{"compound": "C54-TiSi2 (101) surface", "method": "DFT (r2SCAN)", "specific surface energy [J/m²]": 2.0}
{"compound": "Sc4Sb3Se", "space_group": "Cmmm", "method": "r2SCAN+rVV10", "magnetic moment [μB/atom]": 0.0}
{"compound": "Cu2ZnSiS4 (010) surface", "space_group": "Pc", "method": "DFT (r2SCAN)", "valence band maximum below the vacuum level [eV]": 5.2}
{"compound": "ZnV2O6 (201) surface", "space_group": "C2/m", "method": "DFT (r2SCAN)", "specific surface energy [J/m²]": 0.5}
{"compound": "Ti3CuO", "space_group": "Cmcm", "system": "(131) surface", "method": "DFT (r2SCAN)", "specific surface energy [J/m²]": 2.1}
{"compound": "Ce3Rh4 (14-50) surface", "space_group": "R-3", "method": "DFT (r2SCAN)", "work function [eV]": 3.4}
{"compound": "Sc3Ni2Ir", "space_group": "P-3m1", "method": "r2SCAN+rVV10", "cell volume per atom [Å^3/atom]": 16}
{"compound": "K2Cd2O3", "space_group": "P21/c", "method": "a fit to the RPA's screening (on r2SCAN's bands)", "inverse screening length μ [Å⁻¹]": 1.27}
{"compound": "Sr2MnO4", "space_group": "I4/mmm", "method": "r2SCAN+U", "E_form [eV atom⁻¹]": -2.7}
{"compound": "Gd15Cu16SbO48", "space_group": "Cm", "method": "hybrid DFT (HSE06)", "remark": "the magnetic order is undecided", "largest local moment [Bohr magnetons]": 6.88, "μ_0M_s [T]": 0.83}
{"compound": "Li2Sn3(P2O7)2", "space_group": "P-1", "method": "hybrid DFT (HSE06)", "magnetic moment [μB/atom]": 0.0}
{"compound": "La2Ir7 (0001) surface", "space_group": "R-3m", "method": "DFT (r2SCAN)", "remark": "on (0001), with the saddle 0.66 eV below the gas", "r2SCAN activation energy for H2O dissociation from the gas phase [eV]": 0.00}
{"compound": "LaMo5O8", "space_group": "P21/c", "method": "hybrid DFT (HSE06)", "theoretical E_g^dir [eV]": 0.57, "crystallographic density D_x [g cm⁻³]": 7.76}
{"compound": "Li2BaSnSe4", "space_group": "Ama2", "method": "HSE06+D3", "cell volume per atom [Å^3/atom]": 26}
{"compound": "LuAlO3", "space_group": "Pnma", "method": "the study of doping limits (r2SCAN, against HSE06's band edges)", "E_CBM − E_pin for n-type doping [eV]": 2.09, "p-type doping limit relative to the valence band maximum [eV]": 0.77}
{"compound": "CdBeSe2", "space_group": "I-42d", "method": "r2SCAN+rVV10", "crystallographic density D_x [g cm⁻³]": 5.28, "decomposition energy (negative if stable) [meV/atom]": 22, "atomization energy per atom [eV atom⁻¹]": 3.46}